{"compound": "tetragonal YNi₂B₂C", "space_group": "I4/mmm, No. 139", "system": "r²SCAN geometry", "method": "r2SCAN + Boltzmann transport with a constant mean free path", "remark": "this method missed its lab check", "apparent carrier density from the size of the mean Hall coefficient at 295 K [×10²² cm⁻³]": 2.51, "Hall mobility at 295 K per nm of mean free path [cm²/(V s)]": 2.52}